Simulation summary

| Compound | Space group | Theory | Remark | Maximum zone-center phonon frequency (no LO-TO splitting) [cm-1] |
|---|---|---|---|---|
| K₂In₂SiGe₃O₁₂ | P1, no. 1 | PBEsol | without LO-TO splitting | 956 |